crystal	space group	case	functional	remark	result
H4NI	P4/nmm	S substitutional on I, substituted fraction x = 1/8	r²SCAN+D3(BJ)	-	a-axis length 6.085 Å; length of lattice vector c 4.322 Å; average distance from the dopant site to its 4 nearest neighbors 2.159 Å; relative change in volume per atom -0.215 %
Co8Ti7Lu	Fd-3m	dopants on mutually distant sites	rVV10	-	density of electronic states g(E) within roughly 0.4 eV on either side of the Fermi level 1.028 states/eV per atom; near-EF spin polarization 20.39 %; largest single-site spin moment (m_max) 0.975 μB
Sn3HfSe8	P-1	S substitutional on Se (site 1 of 4), substituted fraction x = 1/16	HSE06+D3(BJ)	doubtful: it includes the strain energy of another functional's geometry	energy of substitution -0.51 eV
FeSc2Ge2	Immm	-	DFT-PBEsol	-	magnetic moment per atom 0.06 μB/atom
CoSi4	P3121	As substituting for Si (site 2 of 3), 1 in 24	DFT-HSE06	-	energy of substitution 0.17 eV
Co4PdNi	P-6m2	(11-20) surface, 3.8 Å film	WC	-	magnetic moment per atom 1.43 μB/atom
In6AuCuPd8	I4/mmm	-	DFT-PBEsol	-	density of electronic states g(E) within roughly 0.4 eV on either side of the Fermi level 0.351 states/eV per atom; alloy formation enthalpy from the P4/mmm parent compounds Pd4CuIn3 and Pd4AuIn3 6.953 meV per atom
Ru3TaSi2	P4/mmm	-	DFT-PBEsol	-	lowest q = 0 optical phonon frequency ν_opt (minus sign if imaginary) 47.27 cm^-1
CaRh2GeP	I4mm	neutral P-on-Ge antisite, 25-atom cell, from the pure elements	DFT-HSE06	doubtful: it includes the strain energy of another functional's geometry	formation enthalpy -0.14 eV
MoW3Ta4	Pmmm	neutral vacancy on the W sublattice (site 2 of 2), 32-atom supercell, elemental reference states	r²SCAN+SOC	doubtful: it includes the strain energy of another functional's geometry	formation enthalpy 3.38 eV
LaCrS3	Pnma	(001) surface, 6.5 Å film	optB88-vdW	-	largest single-site spin moment (m_max) 3.066 μB
CrAl2	-	(001) film, about 12 Å thick, with In for the outermost Al	HSEsol	-	density of electronic states g(E) within roughly 0.2 eV on either side of the Fermi level 0.364 states/eV per atom; near-EF spin polarization -9.63 %; largest single-site spin moment (m_max) 3.610 μB
Nb2Ti(101) surface	I4/mmm	12.4 Å thick	HSEsol	doubtful: it includes the strain energy of another functional's geometry	E_surf 2.14 J/m²
VRb2Cl4Br2	I4/mmm	Sr substitutional on Rb, substituted fraction x = 1/8	DFT-HSE06	-	net μ_spin per cell 5 μB; largest single-site spin moment (m_max) 1.791 μB
Pb3SeTe2	P-1	neutral vacancy on the Te sublattice (site 2 of 3), supercell of 24 atoms	DFT-PBEsol	-	average displacement of first-nearest-neighbor atoms away from the defect site -0.095 Å; maximum host-atom displacement 0.127 Å
Ti4C3O	Pm-3m	-	RPA@r²SCAN	-	E_form -1.40 eV per atom
NiFe2W	P4/mmm	Co substitutional on Fe, substituted fraction x = 1/16	r²SCAN+rVV10	doubtful	density of electronic states g(E) within roughly 0.4 eV on either side of the Fermi level 0.647 states/eV per atom; near-EF spin polarization -15.42 %; net μ_spin per cell 14.98 μB; largest single-site spin moment (m_max) 1.941 μB
Mo6VTa9	P4mm	middle one of the dopant pairs	PET-OMat-S (machine-learned potential)	-	defect–defect interaction energy (negative if attractive) -0.029 eV
Zn2AgMg	I-4m2	-	DFT-r2SCAN	-	density of electronic states g(E) within roughly 0.4 eV on either side of the Fermi level 0.233 states/eV per atom
TiCdInCl6	P312	neutral In self-interstitial, supercell of 27 atoms	DFT-PBEsol	-	net μ_spin per cell 4 μB; largest single-site spin moment (m_max) 1.035 μB
RhNi4	I4/m	(110) surface, 11.9 Å film	DFT-r2SCAN	-	workfunction 4.41 eV
infinite-layer CuSrO2	-	Ni substitutional on Cu, substituted fraction x = 1/8	DFT-r2SCAN	doubtful: the run may have ended in a false, metastable or unconverged electronic or spin state	density of electronic states g(E) within roughly 0.4 eV on either side of the Fermi level 0.224 states/eV per atom; near-EF spin polarization -27.08 %; net μ_spin per cell 1.874 μB
Al7AgCa2	P4mm	neutral vacancy on the Ag sublattice, 40-atom supercell, elemental reference states	DFT-r2SCAN	-	formation enthalpy 1.42 eV
Al3GaB2P6	C2	Ge substitutional on P (next to 2 Al and 2 B), substituted fraction x = 1/18	CAM-B3LYP	doubtful	calculated largest energy gap near the Fermi level 2.937 eV